{"formula": "CCHCHCCHC* → CCHCHC* + CHC* on Co(0001)", "xc": "r²SCAN+rVV10//rev-vdW-DF2", "remark": "not checked against measurements; its magnetic state may differ from rev-vdW-DF2's", "ΔE_r (each adsorbed species calculated separately) [eV]": -0.04}
{"formula": "intralayer Se interstitial in freestanding monolayer 2H-WSe2 under 4% biaxial tensile strain", "xc": "HSE06", "remark": "the same atoms are lower as another defect; not checked against measurements", "ΔH_f (neutral, Δμ_Se = 0, bulk Se reference) [eV]": 3.86, "formation energy of the neutral defect under W-rich conditions [eV]": 4.76, "formation energy of the neutral defect under Se-rich conditions [eV]": 3.86}